DFT results

TASK gives CdBi2S4 (R-3m) (-0.75% strain applied along the [1-100] axis) a calculated energy band gap of 2.03 eV.
GGA-PBEsol gives TaMoAsP (Imm2) (-0.75% uniaxial strain along [100]) a density of states N(E) averaged over approximately EF ± 0.2 eV of 0.384 states/eV per atom, an average vF of 4.811 10⁵ m/s, an E(ε) − E(0) of 0.802 meV atom⁻¹ and a uniaxial normal stress (compression negative) of -2.140 GPa.
GGA-PBEsol gives Co2Pd2SbAs (P4mm) a calculated energy band gap of 0.00 eV.
MACE-MPA-0 (machine-learned potential) predicts that BAl6As6Sb (R3m) has an atomic volume of 23.0 Å^3/atom.
AM05 predicts that Co3Pt (I4/mmm) (-1.5% strain applied along the [001] axis) has a density of states N(E) averaged over approximately EF ± 0.2 eV of 1.078 states/eV per atom, a spin polarisation near the Fermi level of -73.33 % and a maximum spin magnetic moment on a single atom of 1.831 μ_B.
CHGNet 0.3.0 (machine-learned potential) predicts that Co2IrNi3Ga2 (P-4m2) (under biaxial strain of +0.75% in the (001) plane) (remark: doubtful: it relaxed to a cell whose proportions differ from the given one's by over 8%) has an E(ε) − E(0) of 0.365 meV atom⁻¹ and an avg. in-plane stress (+ = tension) of 0.723 GPa.
r2SCAN meta-GGA predicts that TaAs2 (C2/m) (+0.75% shear deformation between [010] and [001]) has an E(ε) − E(0) of 0.330 meV atom⁻¹ and a shear stress τ of 0.794 GPa.
GGA-PBEsol gives BaSr3O3 (Imm2) (under biaxial strain of +1% in the (001) plane) (remark: doubtful: the gap is so narrow that the bands may be inverted) a hole effective mass (harmonic mean over directions) of 0.449 m₀.
GGA-PBEsol predicts that Sc3Hf2ZrRu3Ir3 (Imm2) (under biaxial strain of -2.25% in the (010) plane) has a density of states N(E) averaged over approximately EF ± 0.4 eV of 0.320 states/eV per atom, an E(ε) − E(0) of 18.53 meV atom⁻¹ and an avg. in-plane stress (+ = tension) of -8.407 GPa.
GGA-PBEsol predicts that Ag2HgGeSOTe2 (P1) (under biaxial strain of -0.5% in the (001) plane) has an atomic volume of 23.0 Å^3/atom.
HSE06 hybrid DFT predicts that UAuP2 (I4/mmm) has a calculated energy band gap of 0.00 eV.
GGA-PBEsol predicts that La2Pt4InSi3 (P-4m2) has an enthalpy of formation of -1.04 eV atom⁻¹.